Simulation summary

Formula & System & Theory & Remark & log10 k at 100 °C (high-pressure limit, k in cm³ molecule⁻¹ s⁻¹) & log10 k at 200 °C (high-pressure limit, k in cm³ molecule⁻¹ s⁻¹) & log10 k at 300 °C (high-pressure limit, k in cm³ molecule⁻¹ s⁻¹) & log10 k at 400 °C (high-pressure limit, k in cm³ molecule⁻¹ s⁻¹) \\
\hline
gas-phase protolysis SiH(N(CH3)2)3 + CH3SH → Si(N(CH3)2)3(SCH3) + H2 & - & transition-state theory with Eckart tunneling on PBE0-D3(BJ)//ωB97X-D3(BJ) & the same calculation in ωB97M-V missed its lab check on rates & -37.4 & -32.7 & -29.6 & -27.4 \\
gas-phase abstraction Ti(N(CH3)2)2Cl2 + SiCl3 → Ti(N(CH3)2)2Cl + SiCl4 & - & transition-state theory with Eckart tunneling on PBE0-D3(BJ)//ωB97X-D3(BJ) & not checked against measurements; overstated, as the saddle lies below the reactants & -16.0 & -16.1 & -16.1 & -16.1 \\
vapor-phase conversion of RuCl₂(CO)₂ into RuHCl₂I(CO)₂ via HI oxidative addition & - & transition-state theory with Eckart tunneling on ωB97M-V//ωB97X-D3(BJ) & this method missed its lab check on rates; one step's saddle wasn't found in DFT; may be far slower at low pressure & -20.4 & -18.8 & -17.8 & -17.0 \\
gas-phase oxidative addition Ru(CH3)Cp(CO) + H2O → RuH(CH3)Cp(OH)(CO) & - & transition-state theory with Eckart tunneling on r2SCAN-D4//ωB97X-D3(BJ) & the same calculation in ωB97M-V missed its lab check on rates; may be far slower at low pressure & -16.1 & -15.7 & -15.3 & -15.1 \\
gas-phase silylation Co(acac)2 + SiHCl$_{3}$ = Co(SiCl$_{3}$)(acac) + Hacac & Hacac: acetylacetone (enol), acac: acetylacetonate & transition-state theory with Eckart tunneling on PW6B95-D3(BJ)//ωB97X-D3(BJ) & not checked against measurements & -33.3 & -29.4 & -26.8 & -25.0 \\
gas-phase oxidative addition Rh(C2H4)(acac) + N2H4 → Rh(C2H4)(acac)(NH2)2 & acac: acetylacetonate & transition-state theory with Eckart tunneling on PW6B95-D3(BJ)//ωB97X-D3(BJ) & the same calculation in ωB97M-V missed its lab check on rates; spin-contaminated; may be far slower at low pressure & -20.9 & -19.6 & -18.7 & -18.0 \\
gas-phase oxidative addition of N$_{2}$H$_{4}$ to Pt(CH$_{2}$CHCH$_{2}$)$_{2}$ to form Pt(CH$_{2}$CHCH$_{2}$)$_{2}$(NH$_{2}$)$_{2}$ & - & transition-state theory with Eckart tunneling on ωB97M-V//ωB97X-D3(BJ) & this method missed its lab check on rates; spin-contaminated; may be far slower at low pressure & -45.5 & -38.8 & -34.3 & -31.2 \\
the gas-phase protolysis WOF4 + H2O2 → WO(OOH)F3 + HF & - & transition-state theory with Eckart tunneling on PBE0-D3(BJ)//ωB97X-D3(BJ) & the same calculation in ωB97M-V missed its lab check on rates & -18.4 & -17.4 & -16.8 & -16.3 \\
gas-phase ligand exchange TiHCpCl2 + SiH4 → TiH2CpCl + SiH3Cl & - & transition-state theory with Eckart tunneling on PBE0-D3(BJ)//ωB97X-D3(BJ) & not checked against measurements & -25.0 & -22.6 & -21.0 & -19.9 \\
gas-phase protolysis WH2Cp2 + HN(CH3)2 → WH(N(CH3)2)Cp2 + H2 & - & transition-state theory with Eckart tunneling on r2SCAN-D4//ωB97X-D3(BJ) & the same calculation in ωB97M-V missed its lab check on rates & -50.7 & -43.1 & -38.2 & -34.6 \\
gas-phase oxygen transfer Rh(acac) + N2O → RhO(acac) + N2 & acac: acetylacetonate & transition-state theory with Eckart tunneling on PBE0-D3(BJ)//ωB97X-D3(BJ) & the same calculation in ωB97M-V missed its lab check on rates; a ground state's spin is unsure; a lower saddle may exist; a far lower saddle may exist & -14.4 & -14.3 & -14.2 & -14.1 \\
protolytic elimination of HCl from W(OH)₃Cl₃ + H₂O to form W(OH)₄Cl₂ in the gas phase & - & transition-state theory with Eckart tunneling on CCSD(T)//ωB97X-D3(BJ) & the same calculation in ωB97M-V missed its lab check on rates; a lower saddle may exist; its basis overbinds saddles with such heavy atoms, so the barrier is probably too low & -22.1 & -20.5 & -19.4 & -18.6 \\
the gas-phase oxidative addition Ir(CH2CHCH2)(CO)3 + CH3CH2I → Ir(CH2CHCH2)(C2H5)I(CO)3 & - & transition-state theory with Eckart tunneling on ωB97M-V//ωB97X-D3(BJ) & this method missed its lab check on rates; may be far slower at low pressure; backside and radical paths weren't searched & -39.5 & -34.3 & -30.9 & -28.5 \\
the gas-phase protolysis RhCl(PF3)2 + (CH3)2NNH2 → Rh(CH3N(CH3)NH)(PF3)2 + HCl & - & transition-state theory with Eckart tunneling on r2SCAN-D4//ωB97X-D3(BJ) & the same calculation in ωB97M-V missed its lab check on rates; overstated, as the saddle lies below the reactants; the pair may be trapped as a complex & -9.5 & -9.8 & -10.7 & -11.5 \\
insertion reaction SiF$_{4}$ + SiF$_{2}$ → SiF$_{3}$SiF$_{3}$ in the gas phase & - & transition-state theory with Eckart tunneling on PW6B95-D3(BJ)//ωB97X-D3(BJ) & the same calculation in ωB97M-V missed its lab check on rates; may be far slower at low pressure & -24.6 & -22.3 & -20.8 & -19.7 \\
homogeneous gas-phase protolytic reaction between Sn(CH$_{3}$O)$_{2}$Cl$_{2}$ and CH$_{3}$OH producing Sn(CH$_{3}$O)$_{3}$Cl and HCl & - & transition-state theory with Eckart tunneling on r2SCAN-D4//ωB97X-D3(BJ) & the same calculation in ωB97M-V missed its lab check on rates & -18.9 & -17.9 & -17.3 & -16.8 \\